First-principles data

According to r2SCAN+rVV10, SrSb2F12 (No. 5) has a hydrostatic pressure coefficient of the energy gap of -64.8 meV/GPa, a computed change in band gap per unit volumetric strain of 1.05 eV, a computed logarithmic volume derivative of the minimum direct bandgap of 0.90 eV and a bulk modulus of 16.3 GPa.